Computed values

With DFT-HSE06, we obtain for TiBi₂O₅ in Cmc2₁, No. 36 a calculated direct band gap of 3.89 eV and a calculated electronic band gap Eg with SOC included of 3.61 eV.

Calculations on Bi₂SrO₆ in P3̄1m, No. 162 with G₀W₀@r2SCAN (with r2SCAN's spin-orbit coupling added) yield a lowest direct bandgap relative to the fundamental bandgap (one-shot GW with spin-orbit interaction) of 0.19 eV.

Calculations on the Oᵢ defect in cubic perovskite TaSrO₃ in Pm3̄m, No. 221 with DFT-r2SCAN yield an Eb of one added O atom of 4.33 eV, a relaxation volume of one O interstitial of -4.6 Å3 and an O-induced change in net cell magnetic moment (one atom added) of 0.00 μB.

Calculations on the (11-3) surface of HfNi3Si2 in C2/m with RPBE yield an adsorption energy of atomic hydrogen at the GGA-RPBE level of -0.58 eV.